First-principles data

bare W(110) versus amorphous Si3N4 with 4.3 NH2 and 4.3 NH per nm², initial uptake of bis(cyclopentadienyl)dimethylhafnium after the inhibitor (dimethylamino)trimethylsilane (100 Pa; a full layer wherever it stays), precursor at 10 Pa by transition-state theory on optB88-vdW//r2SCAN+rVV10 (no better than guessing on published processes) (remark: r2SCAN+rVV10 missed its lab check on sticking probabilities; first steps on ideal surfaces, not a film's selectivity; one patch of a glass that a learned potential made; the slab has a lower form; this approach missed its lab check on selectivity; uptake on W(110) is rough) -> log10[uptake rate on W(110) / uptake rate on Si3N4] at 150 °C -12.1